{"formula": "layered hexagonal GaN alloyed with Sb (8.33% of the cation sublattice), flat layers imposed", "case": "relaxed lattice parameters and positions (zero stress), one Ga44Sb4N48 SQS, no configurational averaging", "xc": "PBEsol", "remark": "not checked against measurements", "a-axis lattice constant [Å]": 3.373, "unit-cell edge c [Å]": 4.744}
{"formula": "bare Ru(0001)", "case": "C atom (bonded to O and 2 C, and to Ru of the surface) of intact adsorbed acetone, coverage 0.99 per nm²", "xc": "PBEsol ΔSCF on r²SCAN+rVV10 geometries", "remark": "not checked against measurements", "core-level C 1s binding-energy shift (relative to C bonded to O and 2 C in gaseous acetone, after adding the adsorbate-free surface's work function) [eV]": -3.17}
{"formula": "hexagonal zirconium (Zr)", "sg": "P63/mmc, #194", "case": "O_i diffusion, approximately isotropic, value for the fastest direction", "xc": "RPBE + harmonic transition-state theory on rescaled r²SCAN geometries and vibrations", "remark": "the same calculation in r2SCAN missed its lab check on diffusivities", "log₁₀[D(100 °C)/(m² s⁻¹)]": -29.5, "log₁₀[D(400 °C)/(m² s⁻¹)]": -19.1, "log₁₀[D(800 °C)/(m² s⁻¹)]": -14.2, "effective activation energy of diffusivity, −kB d(ln D)/d(1/T), at 400 °C [eV]": 1.73, "log10 of the diffusion pre-exponential factor D0 (m²/s) at 400 °C": -6.1}
{"formula": "α-cristobalite SiO2(101) with 4.9 single silanols per nm²", "case": "surface O atom (bonded to Si, and to Sn of the adsorbate; 0.4 Å below the adsorbate-free surface's top heavy atom) beside the adsorbed product of the step Sn-O-H* + HfCl4 → Sn-O-HfCl3* + HCl (earlier: SnCl4 binds at O-H and loses Cl as HCl, then H2O replaces the grafted group's Cl with OH, releasing HCl (three times)), coverage 0.61 per nm²", "xc": "r²SCAN+rVV10", "remark": "the product may have lower forms", "O–Si bond length [Å]": 1.61, "d(O–Sn_ads) [Å]": 1.93}
{"formula": "near-interface Si dangling bond (back bonds: 2 Si, 1 O) in HfO2 on Si(001)", "case": "0.4 Å into the Si from interface 1, the upper (001) face of Si against HfO2, total charge 0, reaction: Si-H → bare Si + H on a nearby anion", "xc": "HSE06", "remark": "one path at one site in one model; this method missed its lab check", "forward barrier height [eV]": 1.76}
{"formula": "gas-phase reaction H2O + Si(OH)3(Si(OH)3) → SiH(OH)3 + Si(OH)4", "case": "second reactant: a molecular model of an oxygen vacancy, which is an Si-Si bond; surface modeled: silica", "xc": "PW6B95-D3(BJ)//ωB97X-D3(BJ)", "remark": "not checked against measurements", "enthalpic barrier at 298 K from infinitely separated reactants along the singlet reaction path [kJ/mol]": 117.9}
{"formula": "F atom transfer from adsorbed RuF5 to the Al-terminated RuAl(100) surface, leaving RuF4*", "xc": "r²SCAN+rVV10//rev-vdW-DF2", "remark": "the same calculation in rev-vdW-DF2 missed its lab check; it probably has a faster way to split", "forward activation barrier from the adsorbed reactant [eV]": 0.72, "transition-state level on the energy profile, with the gas-phase reactant as zero [eV]": -8.49}
{"formula": "gaseous Ti(NMe2)4", "case": "name: tetrakis(dimethylamido)titanium (TDMAT)", "xc": "ωB97M-V//ωB97X-D3(BJ)", "Ti 3d weight in the excess-electron MO of the relaxed anion [%]": 93, "RMS radius of the excess-electron orbital in the relaxed anion [Å]": 1.1}
{"formula": "gaseous [Lu(OMe)3]2", "xc": "PBE0-D3(BJ)", "shortest Lu-O bond length (center to ligand) [Å]": 1.986, "maximum Lu-O distance between the central atom and its ligands [Å]": 2.186, "q(Lu) of the central atom, IAO [e]": 1.30, "Bader charge of the central Lu atom [e]": 2.21, "M···M distance (M = central atom) [Å]": 3.389}
{"formula": "subsurface interstitial H under the Co/Si-terminated CoSi(100) surface", "case": "1.3 H atoms/nm², most stable site 2.15 to 4.3 Å deep", "xc": "r²SCAN+rVV10 on rescaled rev-vdW-DF2 geometries", "remark": "the same calculation in rev-vdW-DF2 missed its lab check on pure metals; the slab may have a lower magnetic state; the clean slab may be magnetic", "absorption energy of H relative to ½ H2(g) (negative = exothermic) [eV]": 0.81}
{"formula": "a-InGaZnO4 cooled at a rate of 270 × 10¹² K/s", "case": "O vacancy holding one H (charge 0; as H on metal; the missing O was bonded to 2 In and 1 Ga; nearest metals Ga at 1.7 Å, In at 2.3 Å, In at 3.3 Å, Ga at 3.5 Å and Zn at 3.7 Å)", "xc": "HSE06 on r²SCAN geometries", "remark": "not checked against measurements; a learned potential made the glass; this form is never the stable one in HSE06", "standard deviation of the complete electron paramagnetic resonance line shape from hyperfine coupling to indium, gallium and hydrogen nuclei [mT]": 767.2, "root-mean-square width of the entire electron spin resonance spectrum arising from indium, gallium and hydrogen hyperfine interactions (neglecting the nucleus that broadens it most) [mT]": 9.3, "fractional spin participation ratio in a supercell of approximately 170 atoms": 0.020}
{"formula": "wurtzite AlN doped with 4.17% Sc on the cation sites", "case": "stress-free, one Al46Sc2N48 SQS, homogeneous ferroelectric reversal along the path through the layered-hexagonal nonpolar reference", "xc": "HSE06 on r²SCAN+rVV10 geometries", "remark": "not checked against measurements", "ferroelectric switching barrier [meV per formula unit]": 202.4}
{"formula": "near-interface oxygen vacancy at Al2O3/4H-SiC(0001)", "case": "1.8 Å into the amorphous Al2O3 from interface 2, the C face, (000-1), of 4H-SiC against Al2O3, at a site bonded to 3 Al, Fermi level at the VBM of 4H-SiC, against O2 molecules", "xc": "HISS", "remark": "one site in one model; not checked against measurements", "E^f (q = +1) [eV]": 4.92, "E^f (q = 0) [eV]": 6.61, "E^f (q = -1) [eV]": 9.35}
{"formula": "monoclinic (P21/c) ZrO2 with Gd on 12.5% and Ti on 6.25% of cation sites and compensating vacancies on 3.12% of O sites", "case": "relaxed lattice parameters and positions (zero stress), one Zr26Gd4Ti2O62 SQS, no configurational averaging", "xc": "PBEsol", "remark": "not checked against measurements; the polar phase is strongly distorted", "relative energy with respect to the ferroelectric Pca2_1 phase [meV per formula unit]": -21.4}
{"formula": "the reaction MoO2Br2* → MoO2Br* + Br* on Mo(110) precovered with 10.7 Si per nm²", "case": "1.12 nm² cell", "xc": "RPBE//rev-vdW-DF2", "remark": "no saddle, as the path falls straight to the products; the top lies below the separated reactants or products", "highest energy on the proposed pathway, relative to the vapour-phase reactant [eV]": -0.77}
{"formula": "cubic magnesium zinc selenide MgZn7Se8", "sg": "F-43m, #216", "case": "zirconium dopant on a magnesium site, ordered phase of the alloy", "xc": "DD-RSH-CAM", "remark": "less sure for a partly filled d or f shell", "(+2/+1) defect level above the top of the valence band [eV]": 1.73, "(+2/+1) defect level below the bottom of the conduction band [eV]": 1.47, "(+1/0) defect level above the top of the valence band [eV]": 2.70, "(+1/0) defect level below the bottom of the conduction band [eV]": 0.50}
{"formula": "gaseous PH(NEt2)", "case": "name: (diethylamido)hydridophosphorus", "xc": "ωB97M-V//ωB97X-D3(BJ)", "remark": "not checked against measurements", "adiabatic ionization energy [eV]": 6.44}
{"formula": "ZnO (P63mc) at a doping level of 1.2×10²¹ cm⁻³ (2.78% substitution of Zn by Hf)", "case": "without spin-orbit coupling, periodic arrangement of neutral dopant atoms, undoped bulk r2SCAN cell dimensions", "xc": "HSE06 on r²SCAN geometries", "remark": "this method missed its lab check", "c-axis optical effective mass of the undoped host at the same electron density in the rigid-band approximation [m₀]": 0.520, "optical effective mass for E ⊥ c (pure host, rigid bands, equal electron count) [m₀]": 0.540}
{"formula": "θ-copper dialuminide", "sg": "I4/mcm, #140", "case": "vanadium dopant on an aluminum site", "xc": "RPBE", "remark": "not checked against measurements", "algebraically smallest eigenvalue of Pij, the elastic dipole tensor (positive if the crystal expands) [eV]": -2.7, "intermediate eigenvalue of the elastic dipole tensor (positive for lattice expansion) [eV]": -1.1, "largest principal value of the elastic dipole tensor (positive for lattice expansion) [eV]": -0.7}
{"formula": "MoOCl4_ads → MoCl4_ads + O_ads on silicon-terminated Mo5Si3(110)", "xc": "harmonic transition-state theory on optB88-vdW//rev-vdW-DF2", "remark": "the same calculation in rev-vdW-DF2 missed its lab check on barriers; a bond is so stretched that an adsorbate may be little more than its pieces; it probably has a faster way to split; further bonds break past the saddle", "log10(k_rev/s⁻¹) at 300 °C, per site at unit coverages": 1.0}
{"formula": "tetragonal niobium nickel silicide Nb4NiSi", "sg": "P4/mcc, #124", "case": "cell and coordinates from the r²SCAN meta-GGA", "xc": "r²SCAN + Boltzmann transport with a constant relaxation time", "remark": "this method missed its lab check on Hall coefficients for a constant mean free path; so anisotropic that a polycrystal's value can lie far from the mean", "295 K ordinary Hall coeff. (low field, B along a, − for electrons, + for holes) [×10⁻¹⁰ m³/C]": 2.33, "low-field ordinary Hall coefficient RH at 295 K for B ∥ c [×10⁻¹⁰ m³/C]": 2.45, "orientation-averaged normal Hall coefficient at 295 K (low field, negative for n-type conduction) [×10⁻¹⁰ m³/C]": 2.37}
{"formula": "Ruddlesden-Popper Ca3Ti2O7", "case": "(001) film at -2% biaxial strain, space group Cmc21, the ideal Ruddlesden-Popper cell's axes a ≤ b", "xc": "r²SCAN+rVV10", "remark": "not checked against measurements", "mean Ti polar displacement along the a axis [Å]": 0.012, "avg. Ti polar shift ∥ b [Å]": 0.012, "polar displacement parallel to c averaged over titanium sites [Å]": 0.000}
{"formula": "aluminum nitride (AlN)", "case": "boron dopant on a nitrogen site, defect charge of -2", "xc": "HSE06 (partly with r²SCAN force constants) + T-matrix", "remark": "not checked against measurements; the defect's scattering is probably a little low; a weak resonance can come from the cell's size; the change in the bonds probably reaches beyond the atoms calculated", "resonant frequency of phonon–defect scattering [THz]": 4.0}
{"formula": "amorphous In-Ga oxide (In:Ga = 1:2)", "case": "O atom (bonded to 1 In and 2 Ga at 1.83 to 2.44 Å), defect-free, quenched sample 2", "xc": "LAK on r²SCAN geometries", "remark": "such values missed their lab check; a learned potential made the glass", "¹⁷O QCC (C_Q) [MHz]": 4.36}
{"formula": "dissociation of adsorbed SiHI3 into adsorbed SiI3 and adsorbed H on the Ru/Si-terminated (110) surface of CsCl-type RuSi", "xc": "rev-vdW-DF2", "remark": "this method missed its lab check; the path may rise further; it probably has a faster way to split; only an estimate, as no saddle converged", "forward activation barrier from the adsorbed reactant [eV]": 0.21, "transition-state level on the energy profile, with the gas-phase reactant as zero [eV]": -0.93}
{"formula": "gas-phase dissociative ionization e⁻ + Sn(acac)2 → Sn(acac)⁺ + acac + 2 e⁻", "case": "acac: acetylacetonato", "xc": "PBE0-D3(BJ)//ωB97X-D3(BJ)", "remark": "not checked against measurements", "thermochemical reaction threshold ΔE(0 K) [eV]": 9.09}
{"formula": "cubic cobalt disilicide (CoSi2)", "sg": "Fm-3m, #225", "case": "freestanding 1.53-nm-thick (111)-oriented thin film, [10-1] transport at 300 K, 15 atomic layers, two Si-terminated surfaces with an as-cut outer Si–Co interlayer distance of 0.77 Å", "xc": "r2SCAN", "remark": "not checked against measurements", "ballistic conductance normalised to width [G₀/nm]": 15.6, "ballistic Landauer conductance per cross-sectional area G/A [×10¹⁵ S/m²]": 0.790, "ballistic conductance per unit area normalised by its bulk value": 0.990, "(σ/τ)/(σ/τ)_bulk at equal constant τ": 0.813}
{"formula": "polar Pca2₁ phase of Hf0.5Zr0.5O2 with 3.12 cat.% Te", "case": "stress-free, one SQS (Zr16Hf15TeO64), homogeneous switching, polar layers become spacers and spacers become polar", "xc": "r²SCAN+rVV10", "remark": "this method missed its lab check; another path to the same state is lower; real films switch at far lower fields", "forward-switching intrinsic Ec, from the steepest gradient of the energy–polarization path [MV/cm]": 16.2, "intrinsic coercive field from the maximum slope of the switching path, backward [MV/cm]": 16.4}
{"formula": "gas-phase reaction Ti(OtBu)4 + HF → TiF(OtBu)3 + tBuOH", "xc": "PBE0-D3(BJ)", "remark": "not checked against measurements; the reactants first form a complex; the barrier from the reactants' complex may be much higher", "single-step enthalpy of the transition state relative to separated reactants at 298 K [kJ/mol]": -23.6, "ΔS^‡ of the elementary step at 298 K and 1 bar, vs. separated reactants [J/(mol K)]": -164}
{"formula": "Rh(acac)2* + H* → Rh(acac)* + Hacac* on Rh(211)", "case": "Hacac: acetylacetone (enol), acac: acetylacetonate", "xc": "RPBE//rev-vdW-DF2", "remark": "this method puts whole depositions too far uphill", "ΔEr (each adsorbed species calculated separately) [eV]": -0.33}
{"formula": "hydroxylated β-Ga2O3(010) with 5.8 terminal and 5.8 bridging OH/nm²", "case": "reaction O-H* + AlMe2(OiPr) → O-AlMe(OiPr)* + CH4 (first ligand exchange), 1.37 nm² surface cell", "xc": "r²SCAN+rVV10", "d_Al-O (new bond, final state) [Å]": 1.81}
{"formula": "antipolar orthorhombic (Pbca) ZrO2 with Ba on 3.12% of the cation sites and compensating vacancies on 1.56% of the O sites", "case": "clamped to the polar phase's (001) plane at +2% biaxial strain, in its own lowest orientation, one quasi-random Zr31BaO63 cell", "xc": "r2SCAN", "remark": "not checked against measurements", "shortest pseudocubic lattice parameter [Å]": 4.982, "intermediate-length cell edge in the pseudocubic setting [Å]": 5.176, "largest pseudocubic lattice parameter [Å]": 5.414}